First-principles data

tetragonal V(CO$_{3}$)$_{2}$ (I-42d)
functional: r²SCAN+U
V$_{zz}$ at the V nucleus: 10.3 ×10²¹ V/m²
quadrupole asymmetry parameter for vanadium: 0.27
V NQCC (absolute value): 13.0 MHz
highest nuclear quadrupole resonance frequency of vanadium: 2.76 MHz
V$_{zz}$ at the C nucleus: 2.39 ×10²¹ V/m²
quadrupole asymmetry parameter for carbon: 0.34

hexagonal Zr$_{3}$NiIrCuAl$_{3}$ (P-6)
functional: r²SCAN
V$_{zz}$ at the Zr nucleus: 4.43 ×10²¹ V/m²
quadrupole asymmetry parameter for zirconium: 0.09
Zr NQCC (absolute value): 18.8 MHz
highest nuclear quadrupole resonance frequency of zirconium: 5.64 MHz
V$_{zz}$ at the Ni nucleus: 2.80 ×10²¹ V/m²
quadrupole asymmetry parameter for nickel: 0.00

cubic vanadium aluminum antimonide (V$_{6}$AlSb) (Pm-3)
functional: r²SCAN
V$_{zz}$ at the V nucleus: -3.11 ×10²¹ V/m²
quadrupole asymmetry parameter for vanadium: 0.03
V NQCC (absolute value): 3.91 MHz
highest nuclear quadrupole resonance frequency of vanadium: 0.839 MHz
V$_{zz}$ at the Al nucleus: 0.00 ×10²¹ V/m²
V$_{zz}$ at the Sb nucleus: 0.00 ×10²¹ V/m²

Ba6Sb2PSe (P21/c)
functional: r²SCAN+rVV10
V$_{zz}$ at the Sb nucleus: -5.76 ×10²¹ V/m²
quadrupole asymmetry parameter for antimony: 0.82
Sb NQCC (absolute value): 75.6 MHz
highest nuclear quadrupole resonance frequency of antimony: 20.6 MHz
V$_{zz}$ at the P nucleus: 1.51 ×10²¹ V/m²
quadrupole asymmetry parameter for phosphorus: 0.84

monoclinic USbS$_{4}$ (C2/m)
functional: r²SCAN+rVV10
V$_{zz}$ at the Sb nucleus: 4.87 ×10²¹ V/m²
quadrupole asymmetry parameter for antimony: 0.42
Sb NQCC (absolute value): 63.9 MHz
highest nuclear quadrupole resonance frequency of antimony: 18.5 MHz

tetragonal NbMn$_{3}$Rh$_{4}$ intermetallic (P4/mmm)
functional: r²SCAN
V$_{zz}$ at the Nb nucleus: -0.08 ×10²¹ V/m²
quadrupole asymmetry parameter for niobium: 0.00
Nb NQCC (absolute value): 0.614 MHz
highest nuclear quadrupole resonance frequency of niobium: 0.102 MHz
V$_{zz}$ at the Rh nucleus: 3.29 ×10²¹ V/m²
quadrupole asymmetry parameter for rhodium: 0.82

cubic Ra$_{2}$CmTaO$_{6}$ (Fm-3m)
functional: r²SCAN
V$_{zz}$ at the O nucleus: -0.39 ×10²¹ V/m²
quadrupole asymmetry parameter for oxygen: 0.00
O NQCC (absolute value): 0.240 MHz
highest nuclear quadrupole resonance frequency of oxygen: 0.072 MHz

tetragonal Mg$_{2}$AgGa intermetallic (P4/mmm)
functional: r²SCAN
V$_{zz}$ at the Mg nucleus: -0.34 ×10²¹ V/m²
quadrupole asymmetry parameter for magnesium: 0.81
Mg NQCC (absolute value): 1.65 MHz
highest nuclear quadrupole resonance frequency of magnesium: 0.451 MHz
V$_{zz}$ at the Ag nucleus: -2.04 ×10²¹ V/m²
quadrupole asymmetry parameter for silver: 0.00

Cs2AgAcI6 (P-3m1)
functional: r²SCAN+rVV10
V$_{zz}$ at the Ac nucleus: -7.24 ×10²¹ V/m²
quadrupole asymmetry parameter for actinium: 0.00
V$_{zz}$ at the I nucleus: 8.75 ×10²¹ V/m²
quadrupole asymmetry parameter for iodine: 0.87
I NQCC (absolute value): 146 MHz
highest nuclear quadrupole resonance frequency of iodine: 39.3 MHz

monoclinic rubidium copper iron chloride (RbCuFe$_{2}$Cl$_{8}$) (C2/m)
functional: r²SCAN+U+rVV10
V$_{zz}$ at the Rb nucleus: -4.21 ×10²¹ V/m²
quadrupole asymmetry parameter for rubidium: 0.44
Rb NQCC (absolute value): 13.6 MHz
highest nuclear quadrupole resonance frequency of rubidium: 7.02 MHz
V$_{zz}$ at the Cu nucleus: 1.53 ×10²¹ V/m²
quadrupole asymmetry parameter for copper: 0.47

rhombohedral scandium gallium iodide (Sc$_{7}$GaI$_{12}$) (R-3)
functional: r²SCAN+rVV10
V$_{zz}$ at the Ga nucleus: -0.159 ×10²¹ V/m²
quadrupole asymmetry parameter for gallium: 0.21
Ga NQCC (absolute value): 0.657 MHz
highest nuclear quadrupole resonance frequency of gallium: 0.331 MHz

Ba3TiNb4O15 (Pc)
functional: r²SCAN
V$_{zz}$ at the Ti nucleus: 3.56 ×10²¹ V/m²
quadrupole asymmetry parameter for titanium: 0.55
Ti NQCC (absolute value): 21.3 MHz
highest nuclear quadrupole resonance frequency of titanium: 4.42 MHz